[r²SCAN] amorphous InGaZnO4 of low density (4.75 g/cm³), O atom (neighbours Ga at 1.86 Å (which has 4 O), Ga at 1.92 Å (4 O), In at 2.10 Å (5 O); 2.63 Å from the defect) at an O vacancy holding one H (charge +1; as H on metal; the missing O was bonded to 1 In, 2 Ga and 1 Zn; nearest metals Ga at 1.9 Å, Ga at 2.2 Å, In at 2.3 Å, Zn at 2.5 Å and Ga at 3.0 Å) (remark: such values missed their lab check; a learned potential made the glass): ¹⁷O C_Q = 5.63 MHz, electric field gradient asymmetry parameter = 0.48